Computed values

porous carbon-doped oxide (SiCOH) with a methyl-to-silicon ratio of 2:3 (Si27C18O45H54 supercell), reaction Si-CH3 + HCl → Si-Cl + CH4 of one molecule with one Si-CH3 bond, at one 1.83 Å bond picked as typical, with the attacked Si bonded to 3 O and 1 C, and the leaving C to 3 H and 1 Si at angles of 110°, 110° and 112° to the bond
functional: r2SCAN+rVV10
remark: barely checked against measurements; the glass is a bond-switching model; probably about 0.2 eV too low, to judge by coupled cluster on molecules
TS energy (relative to the isolated molecule and bare glass): 1.65 eV
ΔE‡ relative to the molecule's lowest minimum beside the bond: 2.02 eV

one V atom on free-standing graphene with a divacancy whose 4 rim atoms are replaced by O
functional: rev-vdW-DF2 on r2SCAN+rVV10 geometries
remark: not checked against measurements; leaving the opening costs more
cross-layer diffusion barrier starting at the landing site: 0.07 eV
permeation barrier across the sheet, referenced to the lowest-energy site: 1.45 eV

P_Si defect 0.5 Å beneath the Si/Ti-terminated (131) surface of C54 TiSi2, axes a < b < c
functional: rev-vdW-DF2
remark: this method missed its lab check on pure metals
substitutional impurity formation energy (μ_P set by gaseous PH3 minus 3/2 H2, μ_Si by bulk solid Si): -0.92 eV
energy change on moving the impurity to this site from an equivalent site 4.6 Å below the surface: -0.14 eV

AlMe2Cl adsorbed on fluorinated anatase TiO2(101), with 5.2 terminal F and 5.2 bridging F per nm², coverage 0.86 per nm², intact
functional: r2SCAN+rVV10
remark: not checked against measurements; counts from the monomer, though the vapour can be largely dimers; a bond of the surface opens
adsorption energy (negative if bound): -0.86 eV